First-principles data

According to HSE06, F on O's site next to a vacancy of O in α-Al2O3 in R-3c (charge 0, spin 1/2, about C1 symmetry, nucleus: Al with 4 O at 1.84 to 1.97 Å and 1 F at 2.07 Å, 2.62 Å from the atom with the most spin) (remark: the sign means little, as η is near 1) has a ²⁷Al nuclear quadrupole coupling constant (NQCC) of -11.2 MHz and a η_EFG of 0.92.